Calculated properties

SrInGeH (P3m1) was studied in PBEsol on HSE06 bands with spin–orbit coupling, where its mean mobility of electrons over crystal directions at 300 K equals 210.4 cm2/V·s, its electron mobility perpendicular to the c axis at 300 K equals 273.4 cm2/V·s, its μe,∥c (300 K) equals 84.35 cm2/V·s, its μh (300 K, directional average) equals 575.6 cm2/V·s, its μh in the basal plane at 300 K equals 795.2 cm2/V·s and its hole mobility along the c axis at 300 K equals 136.2 cm2/V·s.